DD-r²SCAN run on C [Fd-3m], Mo on C's site, in its lowest form at each charge finished: V_rel (q = -1, E_F = VBM) = 14.5 Å³, charge-state -1 relaxation volume, Fermi level pinned to the conduction band edge = 13.6 Å³, minimum dE_f/dε over defect orientations for biaxial tensile strain in the (001) plane, q = -1, E_F at the VBM = -785 meV/%, maximum dE_f/dε over defect orientations for biaxial tensile strain in the (001) plane, q = -1, E_F at the VBM = -697 meV/%, rate of change of the formation energy with uniaxial-stress tensile strain along [110], q = -1, Fermi energy at the valence band edge, lowest value over orientations = -388 meV/%, strain coefficient of the formation energy (tension positive) for uniaxial loading along [110] with free lateral relaxation, most positive over orientations, charge -1, Fermi level at E_V = -345 meV/%